Calculated properties

A pair made of a substitutional magnesium impurity at the silicon site and a substitutional titanium impurity at the silicon site in beta-Si3N4 (most favourable atomic arrangement for each defect charge) was studied in r²SCAN (remark: the supercell may bias an open shell's anisotropy; not checked against measurements), where its gradient of formation energy against tensile biaxial strain, (001) plane, charge -1, p-type limit (EF at VBM) equals -363 meV/%, its strain derivative of the defect formation energy for uniaxial stress along [100] (tensile strain positive), charge state -1, EF at the VBM, minimum over defect orientations equals -128 meV/% and its strain coefficient of the formation energy (tension positive) for uniaxial loading along [100] with free lateral relaxation, most positive over orientations, charge -1, Fermi level at EV equals -84 meV/%.